Calculated properties

PBEsol gives cubic nickel monoaluminide in Pm$\bar{3}$m (held under 4 GPa hydrostatic compression) a lattice parameter along the a axis of 2.843 Å. In the lab, NiAl (CsCl type, Pm-3m) at ambient pressure shows a = 2.88 Å (298 K).

r2SCAN-D4//PBE0-D3(BJ) predicts that the gas-phase reaction Ir(iPr-amd)(cod) + NH3 → Ir(NH2)(cod) + HiPr-amd (cod: 1,5-cyclooctadiene, iPr-amd: N,N'-diisopropylacetamidinato) (remark: not checked against measurements; the saddle lies below the separated products; the barrier from the reactants' complex may be much higher) has a ΔH^‡ at 298 K for one step, referenced to isolated reactants of -3.5 kJ mol⁻¹.

LAK on r2SCAN geometries predicts that the metal with the most spin at an O vacancy holding one H (charge 0; with one electron trapped on metals) in amorphous In-Ga-Zn oxide (In:Ga:Zn = 1:2:1) (remark: not checked against measurements; a learned potential made the glass; the isotropic part lacks core polarization; such forms are almost never the stable ones; some sites may ionize in a larger cell) has an isotropic ⁶⁹Ga hyperfine coupling (highest of 5 sites where that is Ga) of 2714 MHz and a scatter (1σ) of the isotropic ⁶⁹Ga hyperfine coupling (over 5 sites where that is Ga) of 629 MHz.

RPBE//rev-vdW-DF2 gives SiCl$_2$F$_2$* -> SiCl$_2$F* + F* on PtSi(011) with Si termination, in the b < a < c setting (remark: the reactant is unbound in this method, so this means little) an energy barrier for the surface reaction from the adsorbed initial state of 1.01 eV.

r2SCAN on r2SCAN+rVV10 geometries gives an O atom (bonded to C and Hf; one of 3 alike) of intact adsorbed Hf(OMe)4 on amorphous SiO$_2$ with a surface OH density of 4.1 nm⁻² (areal coverage of 0.69 per square nanometer) (remark: one small patch, and a learned potential made the glass; the surface is metastable, as it has a lower form) a ground-state partial charge on O from Bader analysis of -1.22 e, a final-state partial charge on O from Bader analysis, including the charge of the core hole of -0.70 e, a gain in QTAIM electron population of the adsorbate due to the core hole (exaggerates the charge transfer) of 0.09 and a range of initial-state O 1s core-level shifts among like atoms (max − min) of 0.39 eV.

harmonic transition-state theory on rev-vdW-DF2 predicts that the reaction CCCC* → 2 C2* on Ru(10-15) (remark: this method missed its lab check on barriers) has a log10(k$_1$/s⁻¹), forward step, T = 200 °C of 8.1, a log10(k$_1$/s⁻¹), forward step, T = 300 °C of 9.0, a log10(k$_1$/s⁻¹), forward step, T = 400 °C of 9.7 and a log10 of the site-normalized backward rate constant in s⁻¹ at unit coverages, 300 °C of -1.6.

ωB97M-V//ωB97X-D3(BJ) gives gaseous PbH (name: lead monohydride) a Pb 6p character of the vertically ionized orbital of 97 % and a hole-orbital RMS radius (vertical ionisation) of 1.9 Å.

rev-vdW-DF2 gives substitutional N on one Se site with an adjacent Se vacancy on the opposite side of free-standing monolayer 2H-WSe$_2$ (remark: not checked against measurements) a pair binding energy (neutral pair from neutral constituents, positive = bound) of 0.52 eV.

DD-r2SCAN predicts that the gold interstitial in 4H-silicon carbide in P6$_3$mc (μ$_{tot}$(q = +1) = 0 μB, μ$_{tot}$(q = 0) = 1 μB, q = +1 in a metastable atomic configuration) (remark: one charge is never the lowest (negative U); such values missed their lab check) has an E(q = +1, R$_{eq}$ of q = 0) − E(q = +1, R$_{eq}$ of q = +1) of 0.69 eV, a Huang–Rhys factor S for relaxation in charge state +1 from the geometry of charge state 0 of 28, an effective phonon frequency ħΩ for charge state +1 in the +1/0 configuration coordinate diagram of 22 meV, an E(q = 0, R$_{eq}$ of q = +1) − E(q = 0, R$_{eq}$ of q = 0) of 0.79 eV, a Huang–Rhys factor S for relaxation in charge state 0 from the geometry of charge state +1 of 30 and an effective phonon frequency ħΩ for charge state 0 in the +1/0 configuration coordinate diagram of 24 meV.

PBEsol on r2SCAN+rVV10 geometries gives an unsupported (011) nanosheet comprising 8 cationic layers of orthorhombic Pca21-Hf$_{0.5}$Zr$_{0.5}$O$_2$ (spontaneous polarization along c, Hf/Zr/Hf/Zr plane sequence, top and bottom surfaces each with 1 HF added per 37 Å²) (remark: not checked against measurements; includes the effect of the field from its faces' net charge; it may have no barrier to the lower form; rough, as the bare film leaves this phase; only metastable) an adsorption energy per HF relative to the bare film (negative if favorable) of -1.488 eV.

r2SCAN-D4//ωB97X-D3(BJ) predicts that the NbCl$_4$ + Cl⁻ channel of DEA to gaseous NbCl$_5$ (remark: not checked against measurements) has a 0 K thermochemical threshold energy of -0.45 eV.

HSE06 ΔSCF on r2SCAN geometries gives an O atom (neighbours Ga at 1.83 Å (which has 5 O), Ga at 1.86 Å (4 O), In at 2.37 Å (3 O); 3.74 Å from the defect) at an O vacancy holding one H (charge -1; as H on metal; the missing O was bonded to 1 In and 3 Ga; nearest metals In at 2.0 Å, Ga at 2.1 Å, Ga at 2.2 Å, Ga at 2.4 Å and Ga at 3.2 Å) in amorphous In-Ga-O with In:Ga = 1:2 (remark: not checked against measurements; a learned potential made the glass; metals trap two of the electrons, and in HSE06 such forms are almost never as stable as charge +1; without the cell's charged background, about 0.2 eV higher per unit of positive charge) an O 1s chemical shift in binding energy, referenced to the average of all O sites in the defect-free film of -0.37 eV.

r2SCAN gives Sr-doped zinc-blende ZnO (8.33% of cations replaced) (0 GPa, Zn$_{44}$Sr$_4$O$_{48}$ quasirandom supercell, single configuration) (remark: not checked against measurements) a unit-cell edge length a of 4.622 Å.

PBEsol gives CaTiO$_3$ (perovskite, 8 f.u. cell, 2 La in place of Ca, 2 Sc in place of Ti) (one SQS supercell relaxed to zero stress, P1 symmetry, pseudocubic a ≤ b ≤ c) (remark: not checked against measurements; the perovskite cell's tilts and polarity may come from its cation order) an average M–X–M angle between connected octahedra of 152.4 degrees and a largest cell-angle deviation Δθ$_{max}$ from 90° of 0.9 degrees.

r2SCAN-D4/SMD//B3LYP-D4 gives hydrolysis of the Si–Ge bond in the SiGe cluster model Si(SiH$_3$)$_2$(OH)-GeH$_3$ by H2O in aqueous solution (3 additional explicit water molecules, pure water, direct pathway without an adduct) (remark: this method missed its lab check; the change with temperature is unreliable; ωB97M-V's barriers for Ge and SiGe are far above those from measured etch rates) a log10 of the per-bond transition state theory rate in s⁻¹ at 80 °C in pure H2O of 1.9 and a log10 of the per-bond transition state theory rate in s⁻¹ at 160 °C in pure H2O of 2.4.

r2SCAN gives Cr substituting for Ta at the (0001) stacking fault in hexagonal tantalum disilicide in P6$_2$22 (one half-crystal displaced by 1/6[2$\bar{1}$$\bar{1}$0] relative to the other) a Q$_{Bader}$(Cr), site nearest the fault plane of 0.58 e, a distance between chromium and its closest atom, for Cr on the site nearest the fault plane of 2.562 Å, a net atomic charge of Cr from Bader analysis, far from the fault of 0.62 e, a distance between Cr and its closest neighboring atom, far from the fault of 2.539 Å and a relaxation volume at a bulk-like site far from the fault plane of -5.8 Å3.